{"compound": "A15 SnV3", "method": "optB88-vdW", "density of electronic states g(E) within roughly 0.4 eV on either side of the Fermi level [states/eV per atom]": 1.413}
{"compound": "SrYCuS3", "space_group": "Cmcm", "system": "neutral Y vacancy, 36-atom cell, from the pure elements", "method": "DFT-HSE06", "remark": "doubtful: it includes the strain energy of another functional's geometry", "formation energy E_f [eV]": 9.82}